{"formula": "gas-phase dissociative attachment (e + ZnCl(NSi2H6) → NSi2H6⁻ + ZnCl)", "xc": "PBE0-D3(BJ)//ωB97X-D3(BJ)", "remark": "not checked against measurements", "thermodynamic threshold energy at 0 K [eV]": 0.86}
{"formula": "gas-phase ion-pair formation e⁻ + Cu(OMe) → Cu⁻ + OCH3⁺ (rearranged) + e⁻", "xc": "CCSD(T)//ωB97X-D3(BJ)", "remark": "not checked against measurements", "thermodynamic threshold energy at 0 K [eV]": 8.57}
{"formula": "F-loss channel forming NbF4⁻ in DEA to gaseous NbF5", "xc": "PBE0-D3(BJ)//ωB97X-D3(BJ)", "remark": "not checked against measurements", "thermodynamic threshold energy at 0 K [eV]": 3.81}
{"formula": "gas-phase dissociative ionization e⁻ + TaPhF4 → TaF4 + Ph⁺ + 2 e⁻", "xc": "PBE0-D3(BJ)//ωB97X-D3(BJ)", "remark": "not checked against measurements", "thermodynamic threshold energy at 0 K [eV]": 11.69}
{"formula": "reaction HfCl4(C2H4)(g) + e⁻ → HfCl4⁺(g) + C2H4(g) + 2e⁻", "xc": "PBE0-D3(BJ)//ωB97X-D3(BJ)", "remark": "not checked against measurements", "thermodynamic threshold energy at 0 K [eV]": 11.44}
{"formula": "reaction SiFI3(g) + e⁻ → SiI3⁺(g) + F(g) + 2e⁻", "xc": "B2GP-PLYP-D3(BJ)//ωB97X-D3(BJ)", "remark": "not checked against measurements", "thermodynamic threshold energy at 0 K [eV]": 13.22}
{"formula": "reaction Se(SiH3)2(g) + e⁻ → Se(SiH3)⁺(g) + SiH3(g) + 2e⁻", "xc": "B2GP-PLYP-D3(BJ)//ωB97X-D3(BJ)", "remark": "not checked against measurements", "thermodynamic threshold energy at 0 K [eV]": 12.30}
{"formula": "I-loss channel forming MgI⁻ in DEA to gaseous MgI2", "xc": "B2GP-PLYP-D3(BJ)//ωB97X-D3(BJ)", "remark": "not checked against measurements", "thermodynamic threshold energy at 0 K [eV]": 1.67}
{"formula": "gas-phase DEA reaction MoClI + e⁻ → MoCl + I⁻", "xc": "PBE0-D3(BJ)//ωB97X-D3(BJ)", "remark": "not checked against measurements", "thermodynamic threshold energy at 0 K [eV]": -0.31}
{"formula": "gas-phase dissociative electron attachment e⁻ + Sn(allyl)Me3 → Sn(allyl)Me2⁻ + CH3", "xc": "PBE0-D3(BJ)//ωB97X-D3(BJ)", "remark": "not checked against measurements", "thermodynamic threshold energy at 0 K [eV]": 1.14}
{"formula": "gas-phase dissociative ionization e⁻ + Ta(OMe)4 → Ta(OMe)3 + OCH3⁺ (rearranged) + 2 e⁻", "xc": "ωB97M-V//ωB97X-D3(BJ)", "remark": "not checked against measurements", "thermodynamic threshold energy at 0 K [eV]": 10.90}
{"formula": "F-loss channel forming GaFBr⁻ in DEA to gaseous GaF2Br", "xc": "ωB97M-V//ωB97X-D3(BJ)", "remark": "not checked against measurements", "thermodynamic threshold energy at 0 K [eV]": 2.00}
{"formula": "gas-phase dissociative electron attachment e⁻ + AlH(iBu) → Al(iBu) + H⁻", "xc": "B2GP-PLYP-D3(BJ)//ωB97X-D3(BJ)", "remark": "not checked against measurements", "thermodynamic threshold energy at 0 K [eV]": 1.50}
{"formula": "gas-phase reaction e + BH3(CO) → BH2(CO) + H⁺ + 2e", "xc": "PBE0-D3(BJ)//ωB97X-D3(BJ)", "remark": "not checked against measurements", "thermodynamic threshold energy at 0 K [eV]": 16.80}
{"formula": "gas-phase DEA reaction SnCl2(NH2) + e⁻ → SnCl(NH2) + Cl⁻", "xc": "r2SCAN-D4//ωB97X-D3(BJ)", "remark": "not checked against measurements", "thermodynamic threshold energy at 0 K [eV]": -1.44}
{"formula": "gas-phase dissociative ionization e⁻ + RhMe(CO) → Rh(CO) + CH3⁺ + 2 e⁻", "xc": "ωB97M-V//ωB97X-D3(BJ)", "remark": "not checked against measurements; unsure, as CCSD(T) disagrees", "thermodynamic threshold energy at 0 K [eV]": 11.86}
{"formula": "Cl⁻ + SiCl⁺ ion-pair channel of gas-phase SiCl2 under electron impact", "xc": "r2SCAN-D4//ωB97X-D3(BJ)", "remark": "not checked against measurements", "thermodynamic threshold energy at 0 K [eV]": 8.34}
{"formula": "gas-phase ion-pair formation e⁻ + AlCl2(dmp) → AlCl2⁻ + dmp⁺ (rearranged) + e⁻", "case": "dmp: 3-dimethylaminopropyl", "xc": "r2SCAN-D4//ωB97X-D3(BJ)", "remark": "not checked against measurements", "thermodynamic threshold energy at 0 K [eV]": 7.48}
{"formula": "the gas-phase dissociative ionization e⁻ + BH3(PMe3) → BH2(PMe3) + H⁺ + 2 e⁻", "xc": "PBE0-D3(BJ)//ωB97X-D3(BJ)", "remark": "not checked against measurements", "thermodynamic threshold energy at 0 K [eV]": 17.44}
{"formula": "F⁻ + CClBr⁺ ion-pair channel of gas-phase CFClBr under electron impact", "xc": "ωB97M-V//ωB97X-D3(BJ)", "remark": "not checked against measurements", "thermodynamic threshold energy at 0 K [eV]": 9.83}
{"formula": "ionizing electron collision that splits a free HfBr molecule to give Br + Hf⁺ + 2e", "xc": "CCSD(T)//ωB97X-D3(BJ)", "remark": "not checked against measurements; includes a large, rough spin-orbit shift; an atom's spin-orbit lowering may be too small", "thermodynamic threshold energy at 0 K [eV]": 10.81}
{"formula": "gas-phase dissociative electron attachment e⁻ + ZnH(SiMe3) → ZnH⁻ + SiMe3", "xc": "B2GP-PLYP-D3(BJ)//ωB97X-D3(BJ)", "remark": "not checked against measurements", "thermodynamic threshold energy at 0 K [eV]": 2.13}
{"formula": "gas-phase DEA reaction WOF4 + e⁻ → WF4 + O⁻", "xc": "ωB97M-V//ωB97X-D3(BJ)", "remark": "not checked against measurements", "thermodynamic threshold energy at 0 K [eV]": 5.40}
{"formula": "Cl-loss channel forming WBr2⁻ in DEA to gaseous WClBr2", "xc": "ωB97M-V//ωB97X-D3(BJ)", "remark": "not checked against measurements; a ground state's spin is unsure", "thermodynamic threshold energy at 0 K [eV]": 2.43}